DFT results

Sm3MnGaS7 (space group P63) | r²SCAN shifted to the HSE06 gap (remark: 4f levels left out) | direct-transition absorption onset at α = 1 × 10⁴ cm⁻¹: 2.93 eV | computed excess of the optical onset over the energy gap: 0.12 eV | direct-transition absorption onset at α = 10 × 10⁴ cm⁻¹: 3.49 eV | direct optical absorption coefficient α at λ = 589 nm: 0.00 per μm | maximum theoretical PV efficiency for a 0.5-micrometer-thick absorber (direct absorption only): 5.2 %
TaNb12Al3 (space group Pmmm) | r2SCAN | interband part of Im ε(ω) at a photon energy of 0.5 eV: 131 | interband part of Im ε(ω) at a photon energy of 0.75 eV: 78 | interband part of Im ε(ω) at a photon energy of 1 eV: 57 | interband part of Im ε(ω) at a photon energy of 1.25 eV: 48 | interband part of Im ε(ω) at a photon energy of 1.5 eV: 37 | interband part of Im ε(ω) at a photon energy of 2 eV: 27
iron trialuminide (space group Cmcm) | r2SCAN | atomic volume: 14.1 Å³ per atom
PtTe (space group P42/mmc) | r²SCAN+rVV10 | density of states at the Fermi energy: 0.091 per eV per atom